formula	symmetry	case	functional	remark	result
LiNbO3-type magnesium metastannate	-	(11-20) face, 5.3 Å thick film	LDA	-	EA 5.0 eV
Zr3TaC2	P-3m1	-	MACE-MPA-0 (machine-learned potential)	-	G_VRH 43.89 GPa; Young's modulus (Voigt–Reuss–Hill average) 117.6 GPa; single-crystal elastic constant C11 270.7 GPa; single-crystal elastic constant C12 78.96 GPa; single-crystal elastic constant C13 63.73 GPa; single-crystal elastic constant C33 176.1 GPa
rhombohedral Co-Cu compound Co4Cu	R-3m	(0001) face, 10.1 Å thick film	GGA-PBEsol	-	density of states N(E) averaged over approximately EF ± 0.2 eV 0.576 states/eV per atom; spin polarisation in the vicinity of the Fermi level -42.92 %; max. atomic spin moment ms 1.754 μ_B
monoclinic SnGeTe2	C2	Ge_Sn (q = 0) (site 3 of 3), 36 atoms per supercell	TASK	-	calculated largest energy gap near the Fermi level 0.615 eV; calculated E_LUMO − E_HOMO 0.615 eV
beta-tungsten silicide	-	Fe_W, sublattice concentration 1/9	LDA	doubtful: the moment doesn't fit the electron count, so bands are partly filled on this k-mesh	total magnetic moment per cell 1.877 μ_B; max. atomic spin moment ms 1.356 μ_B
cubic W-Pd compound WPd12	Im-3	-	BLYP	-	density of states N(E) averaged over approximately EF ± 0.4 eV 1.139 states/eV per atom
rhombohedral magnesium mercury zinc telluride MgHg2ZnTe4	R3m	(11-20) face, 9.0 Å thick film	PET-MAD-S 1.6 (machine-learned potential)	-	surface energy 0.2 J m⁻²
tetragonal BiYO2I2	P4mm	-	LDA	-	CBM effective mass 0.24 m₀